Simulation summary

compound & symmetry & measured & functional & calculated electronic band gap [eV] \\
\hline
Cs4Ge(P2Se6)2 & Pca21 & Cs4Ge(P2Se6)2 (orthorhombic): band gap 2.0 eV & DFT (r2SCAN) & 1.71 \\